Computed values

[HSE06] intermetallic Ag4SnIn in P4/mmm: atomic volume = 20 Å^3/atom
[r2SCAN+D3(BJ)] orthorhombic SiS2 in Ibam: frequency of the lowest Γ-point optical mode (negative values denote imaginary frequencies) = 82.24 cm-1
[AM05] Sr2Au in Cmce (remark: doubtful: it relaxed to a cell whose proportions differ from the given one's by over 8%): formation enthalpy = -0.4 eV/atom
[PET-OMat-S (machine-learned potential)] NbTi3Sb2P2 in P3m1, uniaxially strained by +1.5% along [0001]: atomic volume = 18 Å^3/atom
[PET-OMat-S (machine-learned potential)] IrPtSi2 in Pmc21: GH = 84.25 GPa, isotropic Young's modulus in the Voigt–Reuss–Hill (VRH) scheme = 221.1 GPa, Hill-averaged Poisson ratio = 0.312, aggregate compressional wave velocity VP = 4.995 km s⁻¹, speed of sound (shear waves, polycrystal) = 2.611 km s⁻¹, Debye temperature from elastic constants = 353.4 K
[r²SCAN] scandium bismuth sulfide (ScBiS3) in R3c: frequency of the lowest Γ-point optical mode (negative values denote imaginary frequencies) = 49.86 cm-1
[BEEF-vdW] copper lithium iodide (Cu4LiI5) in R-3m: calculated min. direct gap = 0.317 eV
[PBEsol] ordered Cs1.5Rb0.5S in P-4m2: static relative permittivity = 7
[r²SCAN] intermetallic Ir3PtAl4 in Pmmm: electronic DOS in a window of about ±0.2 eV centered on the Fermi energy = 0.203 states/eV per atom
[r²SCAN] intermetallic Ta3Pd in Cmmm: length of lattice vector a = 3.470 angstrom, length of lattice vector b = 4.444 angstrom, cell length c = 8.866 angstrom, crystal density = 15.77 g/cm^3, average nearest-neighbor distance ⟨dNN⟩ = 2.767 angstrom
[GAM] inverse perovskite Ca3SnO, [111] axis strained by -4.5%, remaining dimensions unchanged (remark: without LO-TO splitting): highest optical phonon frequency at Γ = 295 cm-1
[optB88-vdW] intermetallic AgRu2 in P6_3/mmc: electronic DOS in a window of about ±0.2 eV centered on the Fermi energy = 1.155 states/eV per atom
[PBEsol] HfNb2Si2C5 in P3m1: bulk modulus B0 = 194 GPa
[LDA] zircon-type HfSiO4: average electronic part of the relative permittivity = 3.969, orientationally averaged refractive index in the long-wavelength limit = 1.992, extraordinary minus ordinary refractive index = 0.054; vs experimental value: HfSiO4 (phase not stated): electronic permittivity = 3.8
[r²SCAN] Cs2SnBr4I2 in I4/mmm (remark: doubtful): static relative permittivity = 7
[SG4] Pt2B in Pnnm: formation enthalpy = -0.2 eV/atom